GGA-PBEsol run on the Σ17 (223)[1-10] symmetric tilt grain boundary in rock-salt MgO (remark: from thin grains and few k-points, so it can be tenths of an eV off; the two grains' band edges are offset, which narrows the gap) finished: highest occupied level vs. bulk VBM = 0.37 eV, lowest unoccupied level relative to the bulk conduction band minimum = -0.84 eV
r²SCAN run on the (031) twin boundary in monoclinic HfO2 (remark: from thin grains and few k-points, so it can be tenths of an eV off) finished: highest occupied level vs. bulk VBM = 0.23 eV, lowest unoccupied level relative to the bulk conduction band minimum = -0.36 eV
GGA-PBEsol run on diamond-cubic Si Σ3 (771)/(113)[11̄0] ATGB (remark: from thin grains and few k-points, so it can be tenths of an eV off; the two grains' band edges are offset, which narrows the gap) finished: highest occupied level vs. bulk VBM = -0.04 eV, lowest unoccupied level relative to the bulk conduction band minimum = -0.03 eV
GGA-PBEsol run on (211) twin boundary in rutile SnO2 (remark: from thin grains and few k-points, so it can be tenths of an eV off) finished: highest occupied level vs. bulk VBM = 0.49 eV, lowest unoccupied level relative to the bulk conduction band minimum = -0.08 eV
r²SCAN run on Σ11 (113)[1-10] symmetric tilt grain boundary in diamond-cubic Ge (remark: from thin grains and few k-points, so it can be tenths of an eV off) finished: highest occupied level vs. bulk VBM = -0.14 eV, lowest unoccupied level relative to the bulk conduction band minimum = -0.03 eV
r²SCAN run on Σ25 (430)[001] symmetric tilt grain boundary in diamond-cubic C (remark: from thin grains and few k-points, so it can be tenths of an eV off) finished: highest occupied level vs. bulk VBM = 0.05 eV, lowest unoccupied level relative to the bulk conduction band minimum = -0.99 eV
r²SCAN run on rutile TiO₂ (401)[010] symmetric tilt grain boundary (remark: from thin grains and few k-points, so it can be tenths of an eV off; the two grains' band edges are offset, which narrows the gap; may depend on the cell's size; a lower structure may exist; the boundary is a wide layer) finished: highest occupied level vs. bulk VBM = -0.21 eV, lowest unoccupied level relative to the bulk conduction band minimum = 0.11 eV